{"formula": "Hf3ZrCN3", "sg": "R3m", "case": "+0.5% uniaxial strain along [0001]", "xc": "DFT (PBE)", "mean transverse strain [%]": -0.125}
{"formula": "Ru2LaKO6", "sg": "#123", "case": "+1.2% axial strain in the [001] direction", "xc": "DFT (PBE)", "mean transverse strain [%]": -0.488}
{"formula": "LaScB2O6", "sg": "R-3", "case": "+0.75% uniaxial strain along [11-20]", "xc": "DFT (r2SCAN)", "mean transverse strain [%]": -0.300}
{"formula": "rhombohedral TiBaO3", "case": "-0.8% axial strain in the [0001] direction", "xc": "DFT (PBEsol)", "mean transverse strain [%]": 0.100}